Computed values

Crystal  Symmetry  Case  Theory  Remark  Result
gas-phase ion-pair formation e⁻ + ZnCl2(NHMe2) → ZnCl2⁻ + HNMe2⁺ + e⁻  -  -  B2GP-PLYP-D3(BJ)//ωB97X-D3(BJ)  not checked against measurements  thermochemical threshold energy at 0 K 8.19 eV
cleavage of adsorbed CH₂N into adsorbed HCN and one H adatom on the Si-terminated (021) face of TiSi₂ in the C49 structure (lattice constants ordered a < c < b)  -  -  harmonic transition-state theory on rev-vdW-DF2  this method missed its lab check on barriers  log10 of the forward rate constant in s⁻¹ (200 °C) 5.4; log10 of the forward rate constant in s⁻¹ (300 °C) 6.7; log10 of the forward rate constant in s⁻¹ (400 °C) 7.7; log10 of the backward rate constant in s⁻¹ (300 °C, per site at unit coverages) 7.5
Si(111):H (1 H per top Si)  -  etch step (*Si)SiI3 + H2O(g) → *SiH + SiI3(OH)(g) (H2O breaking the last Si-Si back bond), supercell cross-section 1.15 nm²  r2SCAN+rVV10  -  change in the cell's outward dipole (at the transition state, from the surface before the step) 0.27 e Å; Hirshfeld charge of the reacting O atom (at the transition state) -0.13 e; Hirshfeld charge of the reacting H atom (at the transition state) 0.09 e; change in the cell's outward dipole (after the step, with any gaseous product gone, from the surface before the step) 0.14 e Å
non-crystalline InGaZnO₄ formed by cooling at 3 kelvin per picosecond  -  H atom (neighbours Zn at 1.79 Å (which has 4 O), In at 1.86 Å (5 O); nearest O at 2.46 and 2.53 Å) at interstitial H (charge -1; as H on metal; nearest metals Zn at 1.8 Å, In at 1.9 Å, Zn at 2.5 Å, In at 3.4 Å and Zn at 3.5 Å)  LAK on r2SCAN geometries  such values missed their lab check, which had only other elements; a learned potential made the glass; usually not the lowest form at this charge; includes a lasting rearrangement of the glass; the sign means little, as η is near 1  quadrupole coupling C_Q of ²H 0.038 MHz; field-gradient asymmetry η 0.94
gas-phase reaction MoF3Cl2 → MoF2Cl2 + F  -  -  r2SCAN-D4//PBE0-D3(BJ)  -  bond dissociation enthalpy at 298 K 389.0 kJ/mol
the gas-phase dissociative ionization e⁻ + PtCl3 → PtCl2 + Cl⁺ + 2 e⁻  -  -  CCSD(T)//ωB97X-D3(BJ)  not checked against measurements  thermochemical threshold energy at 0 K 14.70 eV
GaN  -  H incorporated on the N sublattice, neutral, off-site H, vacancy–interstitial-like, directionally averaged  HSE06 (partly with r2SCAN force constants) + T-matrix and Boltzmann transport  the same calculation in r2SCAN missed its lab check; rough, as it's largely extrapolated to long waves; from a small supercell, whose images affect the defect strongly  lattice thermal conductivity at 300 K (1e21 defects/cm³) 25.4 W/(m K)
(1̄11) surface of β-ZrF₄  -  reaction Zr(PMe3)2* + 4 F* → Zr vacancy + ZrF4(PMe3)2(g) at a top Zr atom (originally bonded to 6 F), 1.80 nm^2 surface supercell  rev-vdW-DF2//r2SCAN+rVV10  not checked against measurements; a state may be metastable  desorption energy of the etch product 2.11 eV
Ta₃B₂  No. 127  -  RPBE  not checked against measurements  squared Drude plasma energy (along a) 17.3 eV²; squared Drude plasma energy (along c) 28.4 eV²
β-Si3N4  P63/m  C on N's site next to P on Si's site, charge +1, spin 1/2, on the N site with 3 Si at a mean 1.73 Å, about Cs symmetry, nucleus: Si with 4 N at 1.72 to 1.78 Å, 4.28 Å from the atom with the most spin, mean of 2 alike  r2SCAN on HSE06 geometries  the isotropic part lacks core polarization  isotropic ²⁹Si hyperfine coupling a -2.02 MHz; axial ²⁹Si hyperfine coupling b (A∥ = a + 2b) -0.48 MHz
the gas-phase dissociation SiH2(vinyl)⁻ → SiH2⁻ + C2H3  -  -  ωB97M-V//ωB97X-D3(BJ)  not checked against measurements  dissociation energy at 0 K 3.48 eV
bare Mo(110) surface  -  H2 adsorbed on a full inhibitor layer of hexanethiol (bound by HexSH → C6H13* + S* + ½ H2; 2.6 per nm²), A = 1.54 nm², P = 10 Pa  transition-state theory on optB88-vdW//r2SCAN+rVV10  r2SCAN+rVV10 missed its lab check on layers' densities and losses  log10 of the equilibrium fractional coverage by the intact molecule, ignoring reactions (250 °C) -6.9